## amorphous In-Ga-Zn-O (In:Ga:Zn = 1:4:1), H atom (neighbours Ga at 1.60 Å (which has 4 O); nearest O at 2.78 and 2.80 Å) at an O vacancy holding one H (charge +1; as H on metal; the missing O was bonded to 1 In and 2 Ga; nearest metals Ga at 2.1 Å, In at 2.5 Å, Ga at 2.6 Å, Ga at 3.2 Å and Ga at 3.4 Å)
LAK on r2SCAN geometries results
remark: such values missed their lab check, which had only other elements; a learned potential made the glass
²H NMR quadrupolar coupling parameter C_Q: 0.071 MHz
quadrupole asymmetry parameter η: 0.02

## amorphous In-Ga-Zn-O (In:Ga:Zn = 3:2:1), H atom (neighbours Ga at 1.61 Å (which has 3 O), In at 2.07 Å (4 O); nearest O at 2.50 and 2.54 Å) at an O vacancy holding two H (charge 0; as two H on metals; the missing O was bonded to 1 In, 1 Ga and 1 Zn; nearest metals Ga at 1.8 Å, Zn at 1.9 Å, In at 2.2 Å, Ga at 3.2 Å and Ga at 3.5 Å)
r²SCAN results
remark: such values missed their lab check, which had only other elements; a learned potential made the glass
²H NMR quadrupolar coupling parameter C_Q: 0.069 MHz
quadrupole asymmetry parameter η: 0.24

## amorphous In-Ga-Zn-O (In:Ga:Zn = 1:1:2), H atom (neighbours Ga at 1.66 Å (which has 4 O), In at 2.15 Å (4 O); nearest O at 2.37 and 2.50 Å) at an O vacancy with one H 2.2 Å away (charge -1; as H on metal; the missing O was bonded to 2 Ga and 1 Zn; the metals nearest to the vacant site are Ga at 1.6 Å, Zn at 1.7 Å, Ga at 2.7 Å, Zn at 3.1 Å and Zn at 3.2 Å)
HSE06 on r2SCAN geometries results
remark: such values missed their lab check, which had only other elements; a learned potential made the glass; metals trap two of the electrons, and in HSE06 such forms are almost never as stable as charge +1; includes a lasting rearrangement of the glass
²H NMR quadrupolar coupling parameter C_Q: 0.049 MHz
quadrupole asymmetry parameter η: 0.44

## amorphous In-Ga-Zn-O (In:Ga:Zn = 2:1:3), H atom (of a hydroxyl; nearest O at 0.985 and 1.61 Å; its O has Zn at 2.05 Å (which has 5 O), Zn at 2.06 Å (5 O), In at 2.21 Å (6 O)) at interstitial H (charge -1; as a hydroxyl; nearest metals In at 2.3 Å, In at 2.5 Å, Zn at 2.5 Å, Zn at 2.6 Å and Zn at 2.7 Å)
HSE06 on r2SCAN geometries results
remark: such values missed their lab check, which had only other elements; a learned potential made the glass; metals trap two of the electrons, and in HSE06 such forms are almost never as stable as charge +1
²H NMR quadrupolar coupling parameter C_Q: 0.216 MHz
quadrupole asymmetry parameter η: 0.06

## amorphous GaZnO_x (Ga/Zn = 1/2), H atom (neighbours Ga at 1.73 Å (which has 4 O), Zn at 1.82 Å (3 O); nearest O at 2.55 and 2.92 Å) at an O vacancy holding one H (charge +1; as H on metal; the missing O was bonded to 2 Ga and 1 Zn; nearest metals Zn at 1.9 Å, Ga at 2.0 Å, Ga at 2.4 Å, Zn at 3.2 Å and Ga at 3.3 Å)
HSE06 on r2SCAN geometries results
remark: such values missed their lab check, which had only other elements; a learned potential made the glass; the sign means little, as η is near 1
²H NMR quadrupolar coupling parameter C_Q: 0.038 MHz
quadrupole asymmetry parameter η: 0.99

## amorphous InGaO_x (In/Ga = 2/1), H atom (of a hydroxyl; nearest O at 0.989 and 1.83 Å; its O has In at 2.20 Å (which has 6 O), In at 2.20 Å (7 O), In at 2.48 Å (6 O)) at interstitial H (charge +1; as a hydroxyl; nearest metals In at 2.5 Å, In at 2.6 Å, Ga at 2.6 Å, In at 3.0 Å and In at 3.3 Å)
HSE06 on r2SCAN geometries results
remark: such values missed their lab check, which had only other elements; a learned potential made the glass
²H NMR quadrupolar coupling parameter C_Q: 0.227 MHz
quadrupole asymmetry parameter η: 0.03

## amorphous InGaO_x (In/Ga = 1/5), H atom (of a hydroxyl; nearest O at 0.969 and 2.34 Å; its O has Ga at 1.87 Å (which has 4 O), Ga at 1.99 Å (5 O)) at interstitial H (charge +1; as a hydroxyl; nearest metals Ga at 2.4 Å, Ga at 2.5 Å, Ga at 2.6 Å, Ga at 3.0 Å and Ga at 3.4 Å)
HSE06 on r2SCAN geometries results
remark: such values missed their lab check, which had only other elements; a learned potential made the glass
²H NMR quadrupolar coupling parameter C_Q: 0.287 MHz
quadrupole asymmetry parameter η: 0.05

## amorphous InGaO_x (In/Ga = 1/2), H atom (neighbours Ga at 1.68 Å (which has 3 O), Ga at 1.97 Å (4 O); nearest O at 2.64 and 2.72 Å) at an O vacancy holding two H (charge +2; as one H on metal and a hydroxyl; the missing O was bonded to 3 Ga; nearest metals Ga at 2.0 Å, Ga at 2.1 Å, Ga at 2.3 Å, Ga at 2.8 Å and Ga at 3.1 Å)
LAK on r2SCAN geometries results
remark: such values missed their lab check, which had only other elements; a learned potential made the glass
²H NMR quadrupolar coupling parameter C_Q: 0.062 MHz
quadrupole asymmetry parameter η: 0.17